| Formula | System | Method | Remark | Infrared intensity (per cell, field normal to the surface) [km/mol] |
|---|---|---|---|---|
| α-cristobalite SiO₂(101) slab bearing 4.9 single silanols (≡Si-OH) per square nanometer of surface | band of the Hf-O stretch of OH bonded to Hf (mixed with the bend of OH bonded to Hf; the 2nd highest in wavenumber of 3 such; one mode per cell) at the reacting site before the step Hf-O-H* + SiCl4 → Hf-O-SiCl3* + HCl (earlier: HfCl4 binds at O-H and loses Cl as HCl, then H2O replaces the grafted group's Cl with OH, releasing HCl (three times)), lateral cell size 1.6 nm² | rev-vdW-DF2 | not checked against measurements; less sure, as it couples to atoms that were held | 1.1 |
| otherwise H-passivated (110) surface of Si | band of the bend of SiH bonded to three Si (2 modes per cell) at the reacting site after the step SiH4(g) → SiH3* + H* (at two bonded surface atoms (bare Si and bare Si)), lateral cell size 1.3 nm² | rev-vdW-DF2 | not checked against measurements; the product may have lower forms | 1.4 |
| β-Si₃N₄(0001) functionalized with NH₂ at 6.0/nm² and NH at 6.0/nm² | band of the antisymmetric N-H stretch of weakly hydrogen-bonded NH2 bonded to Si (5 modes per cell) at the reacting site before the step Mo(CO)6 → Mo(CO)5* + CO, lateral cell size 1.5 nm² | r²SCAN+rVV10 | not checked against measurements | 18 |